{"compound": "tetragonal FeBaSi3", "space_group": "I4mm", "system": "(100)-oriented surface, 6.4 Å film", "method": "PBEsol+SOC", "theoretical bandgap energy [eV]": 0.00}
{"compound": "orthorhombic SnO", "space_group": "Pca21", "system": "isolated sheet, 2 layers", "method": "r2SCAN+SOC", "average electron effective mass [m₀]": 0.55}
{"compound": "Ga2B3N5", "space_group": "Cm", "system": "neutral N vacancy (site 5 of 5), 30-atom cell, from the pure elements", "method": "PET-OMat-S (machine-learned potential)", "energy of formation [eV]": 3.66}
{"compound": "V3Si4Ge2", "space_group": "C2", "method": "OFR2", "remark": "doubtful: it includes the strain energy of another functional's geometry", "E_f [eV/atom]": -0.32}